DFT results

When substitutional Cd on the Ag site in rhombohedral Ca$_{3}$Ag$_{2}$Al$_{7}$ [R$\bar{3}$m, No. 166] (sublattice concentration 1/8) is calculated with AM05 (remark: doubtful: it includes the strain energy of another functional's geometry), the energy of substitution is 0.40 eV.
We ran PET-OMat-S (machine-learned potential) on substitutional Na on the Ca site in tetragonal BaCaIr$_{2}$N$_{2}$ [P$\bar{4}$m2, No. 115] (sublattice concentration 1/4) and found that its energy of substitution is 2.20 eV.
When Mn substituting for Si in Si2N2O [Cmc21] (1 in 16) is calculated with BLYP (remark: doubtful: it includes the strain energy of another functional's geometry), the energy of substitution is 3.50 eV.
When substitutional Pb on the Al site (site 4 of 4) in monoclinic MnAl$_{5}$ [P2$_{1}$/m, No. 11] (sublattice concentration 1/30) is calculated with MACE-MPA-0 (machine-learned potential), the energy of substitution is 1.53 eV.
We ran PET-OMAD-S+D3(BJ) (machine-learned potential) on substitutional Sn on the Mg site in wolframite-type MgMoO$_{4}$ (sublattice concentration 1/4) and found that its energy of substitution is 3.90 eV.
When substitutional Ni on the Au site in orthorhombic La$_{2}$Au [Pnma, No. 62] (sublattice concentration 1/8) is calculated with r2SCAN+rVV10, the energy of substitution is 1.26 eV.
When substitutional Ce on the W site in hexagonal WSi$_{2}$ (sublattice concentration 1/9) is calculated with PBEsol, the energy of substitution is 2.46 eV.
When Si substituting for Ga (site 4 of 6) in Ga3P2As [P3m1] (1 in 18) is calculated with PBEsol, the energy of substitution is 1.30 eV.
We ran BEEF-vdW on substitutional Ga on the B site in monoclinic Ca$_{3}$IrNi$_{6}$B$_{2}$ [C2/m, No. 12] (sublattice concentration 1/6) (remark: doubtful: it includes the strain energy of another functional's geometry) and found that its energy of substitution is 1.00 eV.
We ran r2SCAN on Mg substituting for Zn (site 3 of 3) in Sr2Pd4Zn5 [Fmmm] (1 in 15) and found that its energy of substitution is 0.33 eV.
We ran r2SCAN+D3(BJ)+SOC on substitutional I on the S site in tetragonal Ag$_{2}$CuSbS$_{4}$ [I$\bar{4}$2m, No. 121] (sublattice concentration 1/16) (remark: doubtful: it includes the strain energy of another functional's geometry) and found that its energy of substitution is 0.22 eV.
We ran PBEsol on substitutional N on the O site (next to 2 Sn and 2 Zn) in monoclinic Zn$_{4}$HfSnO$_{8}$ [P2/m, No. 10] (sublattice concentration 1/16) and found that its energy of substitution is 4.50 eV.